Computed values

We ran HSE06//r2SCAN+rVV10 on the removal of one surface atom as CF4(g) on initially bare 4H-SiC(11-20) after adsorption of 14.9 HF per nm² (1.07 nm² cell) (remark: not checked against measurements; a rebuilt layer, which a real surface needn't reach; an upper bound) and found that its removal energy (at the easiest site found, with any ligands taken from the surface) is 10.67 eV.